Simulation summary

Calculations on wurtzite BeSe (space group P6₃mc) with SCAN yield an energy relative to zinc blende of 7.62 meV atom⁻¹.
Calculations on 2H-AlN with PET-OMat-S (machine-learned potential) yield an energy relative to zinc blende of -21.43 meV atom⁻¹.
Calculations on wurtzite ZnSe (space group P6₃mc) with r2SCAN+D3(BJ) yield an energy relative to zinc blende of 4.34 meV atom⁻¹.
With DFT-PBE, we obtain for BP (space group P6̄m2) (remark: doubtful: it includes the strain energy of another functional's geometry) an energy relative to zinc blende of 1299 meV atom⁻¹.